First-principles data

Task: estimate the GAM result for C14 Laves phase Tc2Sc (P63/mmc) (remark: doubtful: it includes the strain energy of another functional's geometry).
Answer: formation energy per atom -0.08 eV/atom

Q: What does DFT-HSE06 give for BaAg2Ge2 (I4/mmm) (remark: doubtful: it includes the strain energy of another functional's geometry)?
A: The formation energy per atom is -0.34 eV/atom.

Task: estimate the DFT-r2SCAN result for Y2Se3 (yttrium(III) selenide) (Fddd).
Answer: formation energy per atom -2.21 eV/atom

Q: What does DFT-HSE06 give for Ru3CuAl4 (P4/mmm)?
A: The formation energy per atom is -0.78 eV/atom.

Task: estimate the DFT-PBEsol result for Y6Sn3N2 (I4/mmm).
Answer: formation energy per atom -1.16 eV/atom

Q: What does LAK give for ordered RuGe0.125Si0.875 (P4/mmm)?
A: The formation energy per atom is -0.54 eV/atom.

Q: What does r2SCAN+D3(BJ) give for Mo3TaSe8 (Pmm2)?
A: The formation energy per atom is -0.79 eV/atom.

Q: What does r2SCAN+SOC give for InKCl3 (R3)?
A: The formation energy per atom is -1.66 eV/atom.

Task: estimate the DFT-r2SCAN result for Ti2EuBaO5 (I4mm).
Answer: formation energy per atom -3.16 eV/atom

Task: estimate the DFT-PBEsol result for In3Bi3Se7S (R3m).
Answer: formation energy per atom -0.37 eV/atom

Q: What does DFT-HSE06 give for a two-dimensional crystal of NiCO5 (P1) (layer number N = 1) (remark: doubtful: it includes the strain energy of another functional's geometry)?
A: The formation energy per atom is -0.84 eV/atom.

Q: What does DFT-r2SCAN give for Mo2TaN3 (P-31m)?
A: The formation energy per atom is -0.69 eV/atom.